First-principles data

tetragonal Nb₃Au₂(001) surface in I4/mmm, No. 139, film 22.7 angstroms in thickness by DFT (PBEsol) -> work function Φ 4.89 eV
tetragonal Sn₃Ge₂(100) surface in P4/mbm, No. 127, film 4.0 angstroms in thickness by DFT (PBEsol) -> work function Φ 4.49 eV
orthorhombic HfTiGe₂Si₂(110) surface in F222, No. 22, film 4.4 angstroms in thickness by DFT (PBE) -> work function Φ 4.39 eV
Zn, (0001) film, about 7 Å thick, with Ga for the outermost Zn by r2SCAN+D3(BJ) -> work function Φ 3.75 eV
tetragonal LaPtGe(110) surface in I4₁md, No. 109, film 4.6 angstroms in thickness by DFT (PBEsol) -> work function Φ 3.09 eV
orthorhombic WTiO₄(100) surface in Pmma, No. 51, film 7.9 angstroms in thickness by r2SCAN meta-GGA -> work function Φ 4.68 eV
monoclinic Ti₂SiGe₃(100) surface in C2, No. 5, film 6.5 angstroms in thickness by DFT-LDA -> work function Φ 4.39 eV
hexagonal Cr₂SbTe(11-20) surface in P-6m2, No. 187, film 4.0 angstroms in thickness by DFT (PBEsol) -> work function Φ 4.53 eV